| compound | space group | functional | remark | ΔE_mix vs. R3 Ga3AlO6 and R3 In3AlO6 [meV/atom] |
|---|---|---|---|---|
| ordered In0.5GaAl0.5O3 | #146 | LDA | doubtful: it includes the strain energy of another functional's geometry | 21.35 |